First-principles data

| crystal | symmetry | case | functional | remark | result |
|---|---|---|---|---|---|
| B2Ta3 | P4/mbm, No. 127 | F incorporated on the B sublattice (F_{B}), 1 in 12 | HSE06 | doubtful: it includes the strain energy of another functional's geometry | energy of substitution 1.5 eV |
| Ru2W | C2/c, No. 15 | Hf incorporated on the W sublattice (Hf_{W}), 1 in 16 | r2SCAN | - | lattice parameter a 5.409 Å; cell length b 5.408 Å; lattice parameter c 12.14 Å; average distance from the dopant site to its 12 nearest neighbors 2.814 Å; ΔV_atom/V_atom 0.639 % |
| Ge2La2Mg | P4/mbm, No. 127 | neutral vacancy on the Mg sublattice (V_{Mg}), 30-atom cell, from the pure elements | r2SCAN | - | formation enthalpy 1.6 eV |
| BaAu4As2 | - | (100) film, about 12 Å thick (on the ordered crystal's own axes), with Hg for the outermost Au | PBEsol | - | vacuum work function 4.4 eV |